Computed values

cyclo[C(CH3)(SiH)CHCHCHCH]* → cyclo[C(CH3)(Si)CHCHCHCH]* + H* over Si-terminated HfSi(210) in the b < c < a axis setting by harmonic transition-state theory on optB88-vdW//rev-vdW-DF2 (remark: the same calculation in rev-vdW-DF2 missed its lab check on barriers) → log10 of the forward rate constant in s⁻¹ (200 °C) 7.4, log10 of the forward rate constant in s⁻¹ (300 °C) 8.5, log10 of the forward rate constant in s⁻¹ (400 °C) 9.3, log10 of the backward rate constant in s⁻¹ (300 °C, per site at unit coverages) 11.1
InN, Nb incorporated on the In sublattice by DD-RSH-CAM + a hydrogenic model with r2SCAN's band mass (remark: an unsure finite-size correction; less sure for a partly filled d or f shell; this method missed its lab check) → transition level above valence band (+2/+1) 0.66 eV, transition level below conduction band (+2/+1) 0.02 eV, transition level above valence band (+1/0) 0.68 eV, transition level below conduction band (+1/0) 0.00 eV
the reaction CH3CH2I* → CH2CH2I* + H* on Mo(110) precovered with 2.3 (EtCp) per nm², 1.75 nm² cell by rev-vdW-DF2 (remark: this method missed its lab check on clean surfaces' barriers; the path may rise further; only an estimate, as no saddle converged; a reactant or product has no intact minimum; further bonds break past the saddle) → activation barrier from the adsorbed reactant 0.30 eV
amorphous ternary oxide containing indium and gallium in a mole ratio of 1 to 2, O atom (bonded to 3 Ga; to 1 In and 2 Ga without the defect; 3.47 Å from the defect) at interstitial H (charge +1; as a hydroxyl; nearest metals Ga at 2.3 Å, Ga at 2.7 Å, In at 2.7 Å, Ga at 2.8 Å and Ga at 2.9 Å) by r2SCAN meta-GGA (remark: not checked against measurements; a learned potential made the glass; includes a lasting rearrangement of the glass; without the cell's charged background, about 0.2 eV higher per unit of positive charge; with the core hole its sign may differ) → initial-state O 1s binding-energy shift (relative to its element's mean in the defect-free film) 0.36 eV, initial-state O 1s binding-energy shift (relative to the same atom without the defect) 0.38 eV
La2Si2O7 (amorphous), one triplet O2 molecule, at one cell's bottleneck, centred 1.36 Å from the nearest atom of the undisturbed glass, closest contact O to O 2.51 Å, at the transition state by r2SCAN+rVV10 (remark: a learned potential made the glass; bonds of the glass change; the search can miss sites where the gas takes an electron or reacts; a lower path may be missing) → harmonic wavenumber of the guest with the glass held still (highest mode) 1340 cm-1, harmonic wavenumber of the guest with the glass held still (2nd highest mode) 310 cm-1, harmonic wavenumber of the guest with the glass held still (3rd highest mode) 290 cm-1, harmonic wavenumber of the guest with the glass held still (4th highest mode) 240 cm-1, harmonic wavenumber of the guest with the glass held still (5th highest mode) 170 cm-1
cleavage by OH⁻ with N(CH3)4⁺ of the Si–O bond of Si(NH2)(OH)2–OSiH3, a silicon oxynitride cluster, in aqueous medium, 3 further explicit waters, etchant at 1 mol/L, its parts already together, associative path by r2SCAN-D4/SMD//B3LYP-D4 (remark: this method missed its lab check) → Gibbs energy barrier at 25 °C (largest rise from the reactants or any minimum reached first) 54.3 kJ/mol, log10 of the Eyring rate per bond in s⁻¹ (25 °C, 1 mol/L of preassociated etchant) 3.3
reactant complex of the gas-phase reaction HfCp2Cl2 + Si(NH2)4 → Hf(NH2)CpCl2 + Si(NH2)3(cyclo[CHCHCHCHCH]), singlet; second reactant: a molecular model of an amino group; surface modeled: silicon nitride by ωB97X-D3(BJ) → Hf-C distance (bond that the reaction breaks) 2.48 Å, Hf-C Mayer bond order (bond that the reaction breaks) 1.90, Si-N distance (bond that the reaction breaks) 1.80 Å, Si-N Mayer bond order (bond that the reaction breaks) 0.92, Hf-N distance (bond that the reaction forms) 2.38 Å, Hf-N Mayer bond order (bond that the reaction forms) 0.51
In_4 on F-terminated TiN(111), F filling every site of the next N layer, lowest heaped or upright form by r2SCAN+rVV10 (remark: an idealized termination) → shortest In-In distance within the cluster 2.75 Å, shortest distance to a surface F atom 2.61 Å, net Bader charge on the cluster 0.53 e, net Hirshfeld spin moment on the cluster 0.5 μB, adhesion energy against the free cluster frozen in this shape (positive if bound) 0.73 eV
amorphous ternary oxide containing gallium and zinc in a mole ratio of 1 to 1, O atom (bonded to 1 Ga and 2 Zn; 2.74 Å from the defect) at an O vacancy holding one H (charge +1; as H on metal; the missing O was bonded to 2 Ga and 1 Zn; nearest metals Ga at 1.5 Å, Ga at 2.1 Å, Zn at 2.3 Å, Ga at 3.3 Å and Ga at 3.4 Å) by HSE06 on r2SCAN geometries (remark: such values missed their lab check; a learned potential made the glass) → quadrupole coupling C_Q of ¹⁷O -3.05 MHz
CH2CH2I adsorbed on Ir(111) precovered with 7.8 CO per nm², 1.03 nm² cell by rev-vdW-DF2 (remark: this method missed its lab check on clean surfaces; the layer rearranges into a higher form than its reference, and a lower one may exist) → formation energy (against CH4(g), HI(g) and H2(g)) 1.42 eV, change in adsorption energy from the clean surface (positive if weaker) 1.01 eV
a-HfO2/a-InGaZnO4 stack, Ga atom (bonded to 4 O at 1.79 to 1.92 Å; 2.7 Å from the defect's centre; 6.8 Å into the amorphous InGaZnO4 from the interface) at an O vacancy (charge +2; 6.3 Å into the amorphous InGaZnO4 from the interface) in a stack by HSE06 ΔSCF (remark: atoms' shifts narrowly missed their lab check; one small model of the interface; includes a wider rearrangement of the stack; atoms move off their sites) → core-level Ga 2p binding-energy shift (relative to the same atom without the defect) 0.35 eV
trigonal Nb2N in P-31m, vacancy-assisted Ga migration, on Nb's site, paired with a vacancy of Nb, rich limits set by the pure elements or spontaneous vacancies, ignoring other compounds by r2SCAN meta-GGA (remark: this method missed its lab check; diffusion in real samples may be far faster) → activation energy of diffusion with equilibrium vacancies (Nb-rich) 5.66 eV, activation energy of diffusion with equilibrium vacancies (N-rich) 4.08 eV